Simulation summary

## Ta2Se3 (tantalum selenide) [P21/m, no. 11], r2SCAN-optimized geometry with lattice parameters b < a < c
r²SCAN + Boltzmann transport with a constant relaxation time results
remark: this method missed its lab check on Hall coefficients for a constant mean free path; a component's sign depends on the scattering that is assumed; so anisotropic that a polycrystal's value can lie far from the mean
295 K ordinary Hall coeff. (low field, avg. over directions, − for electrons, + for holes): 2.78 ×10⁻¹⁰ m³/C

## p(2×1)-O/Mo(110) (0.5 ML, threefold hollow), Cl atom (in Cl3MoO; bonded to Mo) of reacted MoOCl4 (split into Cl3MoO (on Mo and O) and Cl (on Mo)), 0.89 nm⁻² coverage
RPBE ΔSCF on r²SCAN+rVV10 geometries results
remark: not checked against measurements; other products may be lower
Cl 2p3/2 CLS vs. Mo-bonded Cl in gas-phase MoOCl4 (WF of the adsorbate-free surface added): -3.35 eV

## C diffusion in bulk bcc W
DFT-PBEsol results
remark: the same calculation in r2SCAN missed its lab check
energy penalty for substitutional occupancy by C relative to its most stable state there: 1.27 eV
excess energy of C on an interstitial site over the most favorable C configuration there: 0.00 eV

## Rh(C2H4)2Cp adsorbed on Rh(111) precovered with 1.9 (Cp) per nm², 1.57 nm² cell
rev-vdW-DF2 results
remark: this method missed its lab check on clean surfaces
formation energy (against Rh(C2H4)2Cp(g)): -0.98 eV
E_ads − E_ads(clean surface), positive if weaker: 0.43 eV

## h-BN-like AlN with 33.3% In substitution on the cation sublattice, layers constrained to be planar, 0 GPa, Al32In16N48 quasirandom supercell, single configuration
DFT-r2SCAN results
remark: not checked against measurements
unit-cell parameter a: 3.429 Å
c: 4.509 Å

## Ge(111):H, reaction SiH4(g) + H* → SiH3* + H2(g) (exchange with a surface group; the molecule's Si atom gives one of its own H atoms to the leaving group, and takes the surface's) at a surface Ge atom, lateral cell area of 1.25 nm²
RPBE//r²SCAN+rVV10 results
remark: not checked against measurements
activation barrier relative to the adsorbed state: 2.26 eV
relative energy of the transition state (zero = separated reactants): 2.37 eV
reverse barrier from the adsorbed products: 2.44 eV
energetic span of the reaction path, desorption included (largest rise from any state to a later one): 2.37 eV

## CH3O_ads → HCHO_ads + H_ads on aluminum-terminated Al3Ti(110)
rev-vdW-DF2 results
remark: this method missed its lab check
activation energy (E_a) relative to the adsorbed reactant state: 1.44 eV

## tetragonal (P42/nmc) ZrO2 with Ge on 6.25% of the cation sites, clamped to the polar phase's (001) plane at -3% biaxial strain, in its own lowest orientation, one quasi-random Zr30Ge2O64 cell
r²SCAN+rVV10 results
mass density ρ: 6.126 g/cm³
effective polar phonon frequency: 251 1/cm